Simulation summary

Compound & Case & Method & Remark & Result \\
\hline
slab model of the tetragonal HfO$_2$ (110) surface (P42/nmc, free-standing, 3 cation layers) & orientation given in the axes of a 3.6 × 3.6 × 5.2 Å cell, both faces clean & r2SCAN+rVV10 & this method missed its lab check; the film left that phase as it relaxed, and what it became depends on the search & surface relaxation of the metal-layer spacing d_1,2 compared with the bulk crystal (first layer outermost, mean of both surfaces) 7.7 % \\
a free-standing (010) film of 6 cation layers cut from antipolar orthorhombic (Pbca) Hf0.5Zr0.5O2 & indexed on a 10.0 × 5.2 × 5.1 Å cell, Hf and Zr in alternate planes, at +1.5% biaxial strain, bare & r2SCAN+rVV10 & this method missed its lab check & deviation of the cation interplanar spacing d_1,2 from its bulk value (planes indexed from the higher-vacuum-level surface) -3.8 %; deviation of the cation interplanar spacing d_2,3 from its bulk value (planes indexed from the higher-vacuum-level surface) 0.5 %; deviation of the cation interplanar spacing d_3,4 from its bulk value (planes indexed from the higher-vacuum-level surface) 0.3 %; deviation of the cation interplanar spacing d_4,5 from its bulk value (planes indexed from the higher-vacuum-level surface) 0.5 %; deviation of the cation interplanar spacing d_5,6 from its bulk value (planes indexed from the higher-vacuum-level surface) -4.3 % \\
a free-standing (110) film of 3 cation layers cut from cubic (Fm-3m) ZrO2 & bare, held to its symmetry & r2SCAN+rVV10 & this method missed its lab check; keeps its phase only while its symmetry is held & surface relaxation of the metal-layer spacing d_1,2 compared with the bulk crystal (first layer outermost, mean of both surfaces) -9.1 % \\